With PET-OMAD-S (machine-learned potential), we obtain for a Hf atom occupying a Pd lattice site (HfPd) in Pd2In3 [P-3m1] (substitution level 1/12) a substitution energy E_sub of 2.16 eV.

With optB88-vdW, we obtain for a Se atom occupying a Te lattice site (SeTe) (site 1 of 2) in mitrofanovite Pt3Te4 (substitution level 1/16) (remark: doubtful: it includes the strain energy of another functional's geometry) a substitution energy E_sub of 0.02 eV.

Calculations on Sn substituting for Tl in Li2AgTlCl6 [R3] (1 in 4) with SevenNet-0 (machine-learned potential) yield a substitution energy E_sub of -1.74 eV.

With HSE06 hybrid DFT, we obtain for Ca substituting for Ba in BaGa3Al4 [P4/mmm] (1 in 4) a substitution energy E_sub of 0.67 eV.

Calculations on a Zr atom occupying a Ti lattice site (ZrTi) (3-fold site) in Ti8SiC3 [R-3m] (substitution level 1/16) with r2SCAN meta-GGA yield a substitution energy E_sub of -0.43 eV.

With r2SCAN+SOC, we obtain for a Ge atom occupying a Ga lattice site (GeGa) (next to 1 As and 3 Sb) in ordered In0.25Ga0.75As0.75Sb0.25 [P3m1] (substitution level 1/12) (remark: doubtful: it includes the strain energy of another functional's geometry) a substitution energy E_sub of 1.14 eV.

With r2SCAN+rVV10+SOC, we obtain for an In atom occupying an Ag lattice site (InAg) (next to 5 Ag and 7 Au) in Au7Ag5 [C2/m] (substitution level 1/15) (remark: doubtful: it includes the strain energy of another functional's geometry) a substitution energy E_sub of -0.38 eV.

With DFT (PBEsol), we obtain for a Ru atom occupying a Mo lattice site (RuMo) in W2MoAl3N6 [P3m1] (substitution level 1/4) a substitution energy E_sub of 0.90 eV.

With r2SCAN meta-GGA, we obtain for an Al atom occupying a Si lattice site (AlSi) (5-fold site) in Mg5Si3 [Fmmm] (substitution level 1/12) a substitution energy E_sub of 0.70 eV.

Calculations on a Cu atom occupying a Co lattice site (CuCo) in TaCoAl5 [P4/mmm] (substitution level 1/4) with MACE-MPA-0 (machine-learned potential) yield a substitution energy E_sub of 1.64 eV.

Calculations on La substituting for Ca in CaIn2Ge2 [P-3m1] (1 in 6) with WC (remark: doubtful: it includes the strain energy of another functional's geometry) yield a substitution energy E_sub of -0.33 eV.

With DFT (PBEsol), we obtain for an In atom occupying a Pd lattice site (InPd) in CaPdRuGe2 [I-4m2] (substitution level 1/5) a substitution energy E_sub of 2.37 eV.

Calculations on a Fe atom occupying a Tc lattice site (FeTc) in technetium trichloride [R-3m] (substitution level 1/6) with HSE06+D3(BJ) (remark: doubtful: it includes the strain energy of another functional's geometry) yield a substitution energy E_sub of -0.05 eV.

Calculations on a Bi atom occupying a Sb lattice site (BiSb) (site 2 of 2) in ordered GaAs0.75Sb0.25 [Cm] (substitution level 1/6) with r2SCAN meta-GGA yield a substitution energy E_sub of 0.63 eV.

With HSE06 hybrid DFT, we obtain for a Ta atom occupying an Ag lattice site (TaAg) in tetragonal AIS (substitution level 1/10) (remark: doubtful: it includes the strain energy of another functional's geometry) a substitution energy E_sub of 2.83 eV.

Calculations on P substituting for B in SrPt2B [P3212] (1 in 9) with DFT (PBEsol) yield a substitution energy E_sub of -1.52 eV.